SnMnF$_6$ (R-3, no. 148), temperature: 300 by Boltzmann equation in r2SCAN (remark: without scattering by spins) => orientation-averaged phonon thermal conductivity at 300 K from r²SCAN Boltzmann transport calculations 3.64 W/m-K, κ$_{lat}$ along the lowest-conductivity axis (T = 300 K, BTE, r²SCAN) 3.23 W/m-K, ratio of largest to smallest principal lattice thermal conductivity at 300 K from the phonon Boltzmann equation at the r²SCAN level 1.38
FeMg$_2$O$_4$ (Cmmm, no. 65), temperature: 300, mass of: Fe, mass: 24.3 by Boltzmann equation in r2SCAN+U, with Fe's mass set to 24.3 (remark: without scattering by spins) => κ$_{lat}$,b(300 K) from r²SCAN+U BTE calculations with the mass of one atomic species changed 14.85 W/m-K, phonon thermal conductivity in the c direction at 300 K from the BTE with r2SCAN+U force constants and an artificial mass for one element 36.19 W/m-K
Tb$_3$P$_2$Se (P-3m1, no. 164) by DFT-r2SCAN => volume per atom 23.5 Å³ per atom
dimorphite (tetraarsenic trisulfide), (010) face by r2SCAN+rVV10 => surface energy 0.15 J m-2
NiMnSc2O6 (P21/c) by Boltzmann equation in r2SCAN+U => proportion of κ$_{lat}$ due to intermode phonon tunnelling at 300 K (Boltzmann transport, r²SCAN+U) 15.00 %, average phonon linewidth-to-frequency ratio at 300 K from the Boltzmann transport equation with r2SCAN+U 2.50 %
TiSc$_3$N$_4$ (Pm-3m, no. 221) by DFT-r2SCAN => D$_{calc}$ 4.58 g cm⁻³, formation energy with respect to competing phases 22 meV atom⁻¹, cohesive energy 6.59 eV per atom, DOS at the Fermi level 0.16 per eV per atom
Na2AgP (Cmcm) by r2SCAN+rVV10 => magnetic moment per atom 0.00 μB/atom
IrYGe (Pnma, no. 62) by DFT-r2SCAN => volume per atom 18.7 Å³ per atom